SiH₃ adsorbed on CsCl-type RuSi(110), Ru/Si termination, Cl precoverage 8.2 nm⁻², periodic surface cell of 0.97 square nanometres
functional: rev-vdW-DF2
remark: the surface itself rearranges; the layer has a lower arrangement that the search missed; the search may have missed a lower arrangement of the layer
net charge of the adsorbed species by Bader analysis: 0.33 e
work function shift upon adsorption: -0.08 eV
highest harmonic wavenumber of the adsorbate: 2190 cm^-1

2H-MoS₂ (P63/mmc) with a substitutional As_S density of 5.8×10²⁰ cm⁻³ (1.56% of the S sublattice), layered bulk crystal, periodic neutral dopants, pristine r2SCAN+rVV10 cell, no SOC
functional: LAK on r2SCAN+rVV10 geometries
remark: the same calculation in HSE06 missed its lab check
optical effective mass m*_opt (undoped host, rigid bands, same hole concentration): 0.836 m_e
unscreened ħω_p (undoped host, rigid bands, same hole concentration): 0.975 eV

(110) face of bare tantalum, ordered monolayer of C6H6O (R-OH → RO* + ½ H2, R = phenyl), 5.21 × 10¹⁴ molecules/cm², 2 per cell
functional: rev-vdW-DF2
remark: this kind of calculation missed its lab check; such changes were mostly too negative
Φ_coated − Φ_uncoated: -2.01 eV

α-cristobalite SiO₂(101) surface with 4.9 single silanol groups per nm², O atom (in C2H7O3Si; bonded to O and Si) of the adsorbed product of the step O-SiHMe2* + O3 → O-SiMe2(OOOH)* (earlier: SiH2Me2 binds at O-H and loses H as H2), at a coverage of 0.61/nm²
functional: HSE06 ΔSCF on r2SCAN+rVV10 geometries
remark: not checked against measurements; the product may have lower forms
O 1s binding energy shift relative to O bonded to O in gas-phase O₃: -3.19 eV

GaN(101̄0) (one NH₂ per top Ga, one H per top N) after HF adsorption of 6.1 nm⁻², removal of one surface atom as GaF3(g), in-plane supercell area: 0.99 nm2
functional: r2SCAN+rVV10
remark: not checked against measurements; an upper bound
lowest-energy removal cost among the sites examined, any ligands taken off the surface: 4.88 eV

bare Ti(0001), surface Ti atom (bonded to H and 9 Ti, and to N, C and Si of the adsorbate; 0.3 Å above the adsorbate-free surface's top heavy atom) beside reacted SiMe2(NMe2)2 (split into C4H10NSi (on Ti), 2 × H (on Ti) and C2H6N (on Ti)), coverage 0.84 per nm²
functional: r2SCAN on r2SCAN+rVV10 geometries
remark: other products may be lower
Q_Bader of Ti (ground state): 1.00 e
Q_Bader of Ti (final state, incl. core-hole charge): 0.40 e

4H-SiC with a nitrided SiO₂ dielectric on its polar faces, C atom (bonded to 4 Si at 1.88 to 1.98 Å; 2.3 Å from the defect's centre; 1.2 Å into the 4H-SiC from the interface at the Si face (0001) of 4H-SiC) at interstitial H (charge -1; 2.5 Å into the 4H-SiC from the interface at the Si face (0001) of 4H-SiC) in a stack
functional: r2SCAN ΔSCF on HSE06 geometries
remark: atoms' shifts narrowly missed their lab check; one small model of the interface
C 1s CLS vs. the same atom with the defect absent: -0.65 eV

a-InGaZnO (In:Ga:Zn = 1:3:6), Zn atom (bonded to 3 O and 1 H; to 4 O without the defect; 1.93 Å from the defect) at an O vacancy holding one H (charge -1; as H on metal; the missing O was bonded to 1 Ga and 2 Zn; nearest metals Ga at 1.8 Å, Zn at 1.9 Å, Zn at 2.5 Å, Ga at 2.9 Å and Zn at 3.4 Å)
functional: HSE06 on r2SCAN geometries
remark: such values missed their lab check; a learned potential made the glass; it may ionize in a larger cell; metals trap two of the electrons, and in HSE06 such forms are almost never as stable as charge +1
⁶⁷Zn quadrupolar coupling constant C_Q: 31.4 MHz

aqueous cleavage of the Si-O bond of Si(CH3)(OH)2-OSiH3 (a cluster model of a low-k organosilicate) by water (helped by acetic acid), extra explicit waters: 3, etchant: 1 M, mechanism: associative, path: alternative to the lowest found
functional: ωB97M-V/C-PCM//B3LYP-D4
remark: this method missed its lab check
free energy of activation ΔG_act (25 °C, max. rise from reactants or any prior minimum): 103.4 kJ mol⁻¹

(2×1)-reconstructed Si₀.₅Ge₀.₅(100) with each dimer atom capped by a single Cl, Si atom (in H8NSi3; bonded to 2 H and N, and to Cl of the surface) of reacted trisilylamine (split into ClH8NSi3 (with Cl from the slab, with no bond to the surface) and H (on Ge)), at a coverage of 0.82/nm²
functional: r2SCAN ΔSCF on r2SCAN+rVV10 geometries
remark: not checked against measurements; one random arrangement of the alloy; other products may be lower
chemical shift of the silicon 2p3/2 binding energy relative to silicon bound to 3 H and N in SiH₃(NSi₂H₆) vapour: 0.02 eV
Si 2p3/2 initial-state shift with respect to Si bound to 3 H and N in the gas-phase SiH₃(NSi₂H₆) molecule: 1.12 eV
final-state (screening) contribution to the Si 2p3/2 core-level shift relative to Si bonded to 3 H and N in gaseous SiH₃(NSi₂H₆): -1.10 eV

cubic In₂O₃, (N_O + V_In) complex, at the In site with 6 O neighbors (average distance 2.19 Å), spin moment 1 μB in the +1 charge state and 2 μB in the 0 charge state, with the +1 charge state in a metastable structure
functional: DFT-HSE06
remark: one charge is never the lowest (negative U); from an extrapolated curve; such values missed their lab check
Franck–Condon shift dFC in charge state 0, from the geometry of charge state +1: 1.50 eV
Huang-Rhys parameter for charge state 0, from the relaxed geometry of charge state +1: 51

hydroxylated MgO(111), with 13.1 bridging OH per nm², after replacing 3.3 OH per nm² by F, removal of one surface atom as MgF2(g), 0.92 nm² cell
functional: rev-vdW-DF2//r2SCAN+rVV10
remark: not checked against measurements; an upper bound
lowest-energy removal cost among the sites examined, any ligands taken off the surface: 7.05 eV

amorphous In-Zn mixed oxide with a molar In-to-Zn ratio of 1:5, Zn atom (bonded to 4 O; 3.93 Å from the defect) at an O vacancy (charge +2; the missing O was bonded to 4 Zn; nearest metals Zn at 2.0 Å, Zn at 2.1 Å, Zn at 2.3 Å, Zn at 2.5 Å and Zn at 3.3 Å)
functional: DFT-r2SCAN
remark: not checked against measurements; a learned potential made the glass; includes a lasting rearrangement of the glass; without the cell's charged background, about 0.2 eV higher per unit of positive charge; with the core hole its sign may differ
initial-state Zn 1s core-level shift (CLS) from the mean Zn binding energy in the defect-free film: 0.25 eV
initial-state ΔBE(Zn 1s) vs. the same atom without the defect: 0.09 eV

bare Ir(111), band of the Ta-Cl stretch of Cl bonded to Ta (one mode per cell) at the reacting site after the step TaCl5 → TaCl4* + Cl*, 1.0 nm² cell
functional: r2SCAN+rVV10
remark: not checked against measurements; the product may have lower forms
IR intensity per cell with the field normal to the surface: 22 km/mol

AlN in P6₃mc, decohesion at a (101̄0) layer of iron atoms substituting for aluminum, WZ phase, Fe coverage of the plane 1.62 nm⁻² = 1 per 4 primitive surface cells, cell charge q = 0, interlayer distance at the cut 1.79 Å, both surfaces Al–N terminated
functional: r2SCAN+rVV10 on r2SCAN geometries
remark: not checked against measurements
change in rigid work of separation per Fe atom relative to the pure crystal: -0.86 eV
σ_max of the rigid traction–separation curve (estimated at the r²SCAN peak position): 44.0 GPa
relative shift of the maximum traction from the pure-crystal value, estimated at the opening of maximum traction in r2SCAN: -3.1 %

aqueous ligand exchange [Mo(H₂O)₆]³⁺ + C₂H₆O₇P₂²⁻ → [Mo(C₂H₆O₇P₂)(H₂O)₄]⁺ + 2 H₂O, ligand, in any protonation state: 1-hydroxyethane-1,1-diphosphonate
functional: PBE0-D3(BJ)/SMD//B3LYP-D4 with no outer waters
remark: the same calculation in ωB97M-V/SMD missed its lab check; the method's mean absolute error on like measurements is 10.0 log units
log10 of the complex formation constant at 25 °C: 23.9

reaction Pt(CH3)3(Cp)* → Pt(cyclo[CCHCHCHCH])(CH3)3* + H* on Pt(111)
functional: harmonic transition-state theory on optB88-vdW//rev-vdW-DF2
remark: the same calculation in rev-vdW-DF2 missed its lab check on barriers; the barrier may be too low, as DFT didn't follow the whole path
lg(k_fwd/s⁻¹) at 200 °C: 8.5
lg(k_fwd/s⁻¹) at 300 °C: 9.3
lg(k_fwd/s⁻¹) at 400 °C: 9.8
log10 of the reaction probability per gas-surface collision at 300 °C: 0.0

the reaction cyclo[CCHCHCHCH]* → CHCHCHCCH* on Co/Si-terminated CoSi2(110)
functional: optB88-vdW//rev-vdW-DF2
remark: the same calculation in rev-vdW-DF2 missed its lab check; the saddle is mainly another motion than the bond's breaking
forward barrier Ea,fwd, referenced to the adsorbed reactant: 1.17 eV

alpha-Al2O3 in R-3c, Mg on Al's site next to N on O's site, charge 0, spin 1, about C1 symmetry, nucleus: Al with 5 O at 1.84 to 1.97 Å and 1 N at 1.91 Å, 1.91 Å from the atom with the most spin
functional: DFT-HSE06
remark: the isotropic part lacks core polarization
smallest-magnitude principal component of A(²⁷Al): -17.2 MHz
intermediate-magnitude principal component of A(²⁷Al): -21.4 MHz
largest-magnitude principal value of the ²⁷Al hyperfine tensor: -21.4 MHz

beta-Ga₂O₃, Nb_Ga, octahedral Ga site, charge state +1, 1 unpaired electron
functional: PBEsol (partly with r2SCAN force constants) + T-matrix
remark: not checked against measurements; the defect's scattering is probably a little low; a charged defect's resonance can depend on the cell's size; leaves out scattering by the defect's spin or reorientation
frequency of the lowest phonon-scattering resonance, sharp or broad, determined from scattering phase shifts: 3.0 THz

TiC in Fm3̄m, Sn_C
functional: RPBE on r2SCAN geometries
remark: not checked against measurements
solution energy of Sn relative to bulk Sn and diamond: 6.45 eV

BaTiO₃-based perovskite alloy with 1 Ca on the Ba sublattice and 1 Hf on the Ti sublattice per 8 formula units, constant-strain, single-domain values at 0 K for one stress-free quasirandom R3m structure, pseudocubic axes ordered a ≤ b ≤ c
functional: DFT-PBEsol
remark: the same calculation in r2SCAN+rVV10 missed its lab check; the cell is polar, so this may be a frozen ferroelectric's response
mean static relative permittivity: 58.8
static relative permittivity along the a axis: 58.8
εb(0): 58.8
static permittivity εc: 58.8

Al in Fm3̄m, copper impurity atoms dissolved
functional: PBEsol on r2SCAN geometries
remark: the same calculation in r2SCAN missed its lab check on differences between solutes
equilibrium activation energy for diffusion by the vacancy mechanism, relative to its most stable site: 1.31 eV

cleavage of the Si–O bond by H₃PO₄ in water for the SiF₃-OSiH₃ cluster model of SiO₂, 1 more explicit water molecule(s), etchant 1 M, non-lowest associative channel
functional: ωB97M-V/SMD//B3LYP-D4
remark: this method missed its lab check
free energy of activation ΔG_act (25 °C, max. rise from reactants or any prior minimum): 57.4 kJ mol⁻¹